Computed values

amorphous InGaZnO4 (a-InGaZnO4), O atom (bonded to 1 In, 1 Ga and 1 Zn; 2.23 Å from the defect) at interstitial H (charge +1; as a hydroxyl; nearest metals Zn at 2.4 Å, Ga at 2.5 Å, In at 2.8 Å, In at 2.9 Å and Zn at 2.9 Å) by r2SCAN (remark: not checked against measurements; a learned potential made the glass; includes a lasting rearrangement of the glass; without the cell's charged background, about 0.2 eV higher per unit of positive charge; with the core hole its sign may differ) -> initial-state O 1s binding energy relative to the average for oxygen in the defect-free film -0.19 eV, O 1s BE shift (initial state only, same atom, defective minus pristine) 0.26 eV
amorphous 2:1:1 indium-gallium-zinc oxide, O atom (bonded to 3 In; 2.70 Å from the defect) at interstitial H (charge -1; as a hydroxyl; nearest metals Ga at 2.4 Å, Ga at 2.7 Å, In at 2.7 Å, Ga at 2.8 Å and Ga at 3.1 Å) by r2SCAN (remark: not checked against measurements; a learned potential made the glass; the structure isn't a minimum in HSE06; it may ionize in a larger cell; metals trap two of the electrons, and in HSE06 such forms are almost never as stable as charge +1; without the cell's charged background, about 0.2 eV higher per unit of positive charge; with the core hole its sign may differ) -> initial-state O 1s binding energy relative to the average for oxygen in the defect-free film -0.47 eV, O 1s BE shift (initial state only, same atom, defective minus pristine) -0.16 eV
amorphous 2:1:3 indium-gallium-zinc oxide, O atom (bonded to 1 In and 3 Zn; 3.36 Å from the defect) at interstitial H (charge +1; as a hydroxyl; nearest metals In at 2.3 Å, Zn at 2.5 Å, In at 2.6 Å, Zn at 3.0 Å and In at 3.1 Å) by r2SCAN (remark: not checked against measurements; a learned potential made the glass; without the cell's charged background, about 0.2 eV higher per unit of positive charge; with the core hole its sign may differ) -> initial-state O 1s binding energy relative to the average for oxygen in the defect-free film -0.33 eV, O 1s BE shift (initial state only, same atom, defective minus pristine) -0.06 eV
amorphous 3:1:2 indium-gallium-zinc oxide, O atom (bonded to 3 In; 2.90 Å from the defect) at interstitial H (charge -1; as H on metal; nearest metals In at 1.7 Å, Ga at 2.9 Å, In at 3.0 Å, In at 3.4 Å and In at 3.4 Å) by r2SCAN (remark: not checked against measurements; a learned potential made the glass; usually not the lowest form at this charge; without the cell's charged background, about 0.2 eV higher per unit of positive charge; with the core hole its sign may differ) -> initial-state O 1s binding energy relative to the average for oxygen in the defect-free film -0.01 eV, O 1s BE shift (initial state only, same atom, defective minus pristine) 0.07 eV
amorphous 1:3:6 indium-gallium-zinc oxide, O atom (neighbours Zn at 1.86 Å (which has 3 O), Ga at 1.89 Å (4 O), Zn at 1.95 Å (3 O), Zn at 2.17 Å (3 O); 2.7 Å from the defect) at an O vacancy (charge 0; the missing O was bonded to 1 Ga and 2 Zn; nearest metals Zn at 1.6 Å, Ga at 1.6 Å, Zn at 2.2 Å, Zn at 2.6 Å and Ga at 3.3 Å) by r2SCAN (remark: not checked against measurements; a learned potential made the glass; with the core hole its sign may differ) -> initial-state O 1s binding energy relative to the average for oxygen in the defect-free film 0.64 eV, O 1s BE shift (initial state only, same atom, defective minus pristine) 0.39 eV
amorphous In-Ga-Zn oxide (In:Ga:Zn = 5:1:6), O atom (bonded to 2 In and 2 Zn; 3.63 Å from the defect) (the higher in shift of 2 such) at an O vacancy (charge 0; the missing O was bonded to 2 In and 2 Zn; nearest metals Zn at 1.7 Å, In at 1.8 Å, In at 2.0 Å, Zn at 2.4 Å and Zn at 3.1 Å) by r2SCAN (remark: not checked against measurements; a learned potential made the glass; with the core hole its sign may differ) -> initial-state O 1s binding energy relative to the average for oxygen in the defect-free film 0.66 eV, O 1s BE shift (initial state only, same atom, defective minus pristine) 0.00 eV
amorphous Ga-Zn oxide (Ga:Zn = 2:1), O atom (bonded to 2 Ga and 1 Zn; 3.95 Å from the defect) at an O vacancy holding one H (charge +1; as H on metal; the missing O was bonded to 2 Ga and 1 Zn; nearest metals Ga at 1.8 Å, Zn at 2.0 Å, Ga at 2.5 Å, Zn at 3.1 Å and Ga at 3.3 Å) by r2SCAN (remark: not checked against measurements; a learned potential made the glass; without the cell's charged background, about 0.2 eV higher per unit of positive charge; with the core hole its sign may differ) -> initial-state O 1s binding energy relative to the average for oxygen in the defect-free film -0.38 eV, O 1s BE shift (initial state only, same atom, defective minus pristine) 0.13 eV
amorphous 2:1:2 indium-gallium-zinc oxide, O atom (bonded to 2 In and 1 Zn; 3.94 Å from the defect) at interstitial H (charge -1; as a hydroxyl; nearest metals Zn at 2.3 Å, Zn at 2.4 Å, In at 2.5 Å, In at 2.7 Å and In at 3.3 Å) by r2SCAN (remark: not checked against measurements; a learned potential made the glass; metals trap two of the electrons, and in HSE06 such forms are almost never as stable as charge +1; includes a lasting rearrangement of the glass; without the cell's charged background, about 0.2 eV higher per unit of positive charge; with the core hole its sign may differ) -> initial-state O 1s binding energy relative to the average for oxygen in the defect-free film -0.46 eV, O 1s BE shift (initial state only, same atom, defective minus pristine) 0.18 eV
amorphous In-Ga-Zn oxide (In:Ga:Zn = 4:2:3), O atom (bonded to 1 Ga and 2 Zn; 3.69 Å from the defect) at interstitial H (charge -1; as a hydroxyl; nearest metals Zn at 2.4 Å, Zn at 2.4 Å, Ga at 2.5 Å, Zn at 2.6 Å and Ga at 2.8 Å) by r2SCAN (remark: not checked against measurements; a learned potential made the glass; it may ionize in a larger cell; metals trap two of the electrons, and in HSE06 such forms are almost never as stable as charge +1; without the cell's charged background, about 0.2 eV higher per unit of positive charge; with the core hole its sign may differ) -> initial-state O 1s binding energy relative to the average for oxygen in the defect-free film -0.45 eV, O 1s BE shift (initial state only, same atom, defective minus pristine) -0.04 eV
amorphous In-Ga-Zn oxide (In:Ga:Zn = 2:2:1), O atom (bonded to 3 In; 3.07 Å from the defect) at interstitial H (charge -1; as a hydroxyl; nearest metals Ga at 2.7 Å, Zn at 2.7 Å, In at 2.9 Å, In at 2.9 Å and In at 3.1 Å) by r2SCAN (remark: not checked against measurements; a learned potential made the glass; metals trap two of the electrons, and in HSE06 such forms are almost never as stable as charge +1; without the cell's charged background, about 0.2 eV higher per unit of positive charge; with the core hole its sign may differ) -> initial-state O 1s binding energy relative to the average for oxygen in the defect-free film -0.47 eV, O 1s BE shift (initial state only, same atom, defective minus pristine) -0.15 eV